Simulation summary

1. hydroxylated m-HfO2(-111) slab with 2.3 singly coordinated and 2.3 bridge-bonded OH groups per nm² of surface, surface Hf atom (bonded to 6 O, and to F of the adsorbate; 1.7 Å below the adsorbate-free surface's top heavy atom; Hf-O 1.96 to 2.56 Å, Hf-adsorbate F 2.33 Å) beside reacted NF3 (split into FN (on O) and 2 × F (on Hf)), surface coverage 0.76 nm⁻²: r²SCAN ΔSCF on r²SCAN+rVV10 geometries (remark: its lab check passed, but had no case like this; its calibration, in a metal, may not carry over; other products may be lower; less sure for a transition metal in a compound) core-level Hf 4f7/2 binding energy (from the vacuum level of the adsorbate-free surface, calibrated to one measured line) 21.85 eV